Simulation summary

compound	symmetry	system	functional	remark	defect–defect interaction energy (negative if attractive) [eV]
Ga5SnP2As2Sb2	Cm, No. 8	well-separated dopants	DFT-HSE06	doubtful: it includes the strain energy of another functional's geometry	-0.109
Zn4In4PO9	Cm, No. 8	well-separated dopants	mBEEF	doubtful: it includes the strain energy of another functional's geometry	-0.767
Mg8O2AsS5	Cm	far pair	PET-OMat-S (machine-learned potential)	-	0.100
W3AgRh8	P-1, No. 2	pair in the middle configuration	PET-MAD-S 1.6 (machine-learned potential)	-	-0.014